First-principles data

body-centered cubic Nb(110)/orthorhombic CaSnO3(001) stack | r²SCAN+rVV10 with HSE06 band edges (remark: this method failed a lab check: a barrier's change between two metals on one substrate) | electron injection barrier: 0.04 eV | hole injection barrier: 4.17 eV
Zr5Pb3/3C-SiC(110) | r²SCAN with HSE06 band edges (remark: this method failed its lab check) | electron injection barrier: 0.60 eV | hole injection barrier: 1.62 eV